Computed values

formula & space group & case & method & remark & result \\
\hline
trigonal niobium diboride & P$\bar{3}$m1, trigonal & Se$_\text{B}$, 1 in every 36 substituted & DFT-PBEsol & - & ΔE$_{sub}$ 7.54 eV \\
hexagonal KCuSe & P6$_{3}$/mmc, hexagonal & (11$\bar{2}$0) surface, thickness t = 4.1 Å & DFT-HSE06 & - & computed E$_{g}$ 2.68 eV \\
monoclinic In$_{2}$Al$_{5}$As$_{7}$ & Cm, monoclinic & Sn$_\text{Al}$ (site 2 of 5), 1 in every 15 substituted & DFT-r2SCAN & - & cell length a 13.62 Å; unit-cell edge length b 4.142 Å; c lattice constant 12.33 Å; avg. dopant–NN distance (4 neighbors) 2.661 Å; relative change in volume per atom 1.739 % \\
trigonal Pd$_{2}$CuAl$_{3}$ & P$\bar{3}$m1, trigonal & V$_\text{Al}^{×}$ (14-fold site), 36-atom simulation cell & DFT-r2SCAN & - & electronic density of states near the Fermi level (within about 0.4 eV) 0.240 states/eV per atom \\
monoclinic RuRhTe$_{4}$ & P2$_{1}$/c, monoclinic & Rh$_\text{Ru}^{×}$, 24-atom cell, chemical potentials of the pure elements & DFT-HSE06 & doubtful: it includes the strain energy of another functional's geometry & defect formation enthalpy ΔH$_{f}$ -0.03 eV \\
tetragonal ZrTiCoPd & P4mm, tetragonal & (110) surface, thickness t = 4.2 Å & EAM (force field) & - & surface formation energy 1.72 J/m² \\
A15 Ti$_{3}$Ir & - & Re$_\text{Ti}$, 1 in every 24 substituted & r2SCAN+SOC & - & electronic density of states near the Fermi level (within about 0.4 eV) 1.133 states/eV per atom \\
orthorhombic Co$_{3}$Ni & Pmmn, orthorhombic & (100) surface, thickness t = 11.9 Å & DFT-r2SCAN & - & magnetic moment 1.54 Bohr magnetons per atom \\
monoclinic AlIn$_{2}$GaP$_{3}$Sb & Pm, monoclinic & - & DFT-PBEsol & - & direction-averaged hole mass m$_{h}$ (harmonic mean) 0.137 mₑ; G$_{Hill}$ 34.42 GPa; isotropic Young's modulus in the Voigt–Reuss–Hill (VRH) scheme 88.04 GPa; frequency of the highest optical mode at Γ in the computed cell 403.4 cm⁻¹; energy relative to the composition-weighted average of In$_{3}$GaP$_{3}$Sb and Al$_{3}$GaP$_{3}$Sb in their Amm2 forms 4.604 meV/atom; Poisson's ratio (Voigt–Reuss–Hill average) 0.279 \\
monoclinic TaNbMoWSe$_{8}$ & Pm, monoclinic & - & GFN1-xTB (tight binding) & doubtful: it relaxed to a cell whose proportions differ from the given one's by over 8% & volume 18.5 Å^3/atom \\
B2 ruthenium aluminide & - & Pd$_\text{Al}$, 1 in every 16 substituted & r2SCAN+SOC & - & electronic density of states near the Fermi level (within about 0.4 eV) 0.762 states/eV per atom \\
tetragonal Ca$_{2}$Rh$_{4}$InSb$_{3}$ & P$\bar{4}$m2, tetragonal & V$_\text{Rh}^{×}$ (site 2 of 3), 30-atom simulation cell & r2SCAN+SOC & - & electronic density of states near the Fermi level (within about 0.4 eV) 0.561 states/eV per atom \\
tetragonal Ti$_{2}$Pt$_{2}$NiCuZn$_{2}$ & P$\bar{4}$m2, tetragonal & - & AM05 & - & electronic density of states near the Fermi level (within about 0.4 eV) 0.721 states/eV per atom \\
W3Te4 & R-3 & - & DFT-PBEsol & - & min. optical phonon freq. at Γ (imag. as negative) 60.41 cm⁻¹ \\
tetragonal RhCoNiAl$_{3}$ & P4mm, tetragonal & Pt$_\text{Rh}$, 1 in every 4 substituted & SevenNet-l3i5 (machine-learned potential) & - & ΔE$_{sub}$ 0.09 eV \\
monoclinic NbSn$_{2}$PtTe$_{7}$Se & Pm, monoclinic & - & SCAN & doubtful: it includes the strain energy of another functional's geometry & E$_{f}$ -0.24 eV per atom \\